Fr3NpF6 (C2/m) by r2SCAN => local magnetic moment on Np 3.43 μB
ScInCrF6 (C2) by r2SCAN+U => local magnetic moment on Cr 3.12 μB
Sc3Ga (P6_3/mmc) by r2SCAN => local magnetic moment on Sc 0.44 μB, local magnetic moment on Ga -0.10 μB
RhPd14Zn (Amm2) by r2SCAN => local magnetic moment on Rh 1.15 μB